Compound; Symmetry; Theory; Remark; E_f [eV per atom]
HfNbSi; P3m1; r²SCAN; -; -0.17
Ti2NbAl5; P4/mmm; r²SCAN; -; -0.43
ordered Ga0.5Al0.5P; P3m1; rSCAN; -; -0.64
TiNbC; R3m; r2SCAN+SOC; doubtful: it includes the strain energy of another functional's geometry; -0.66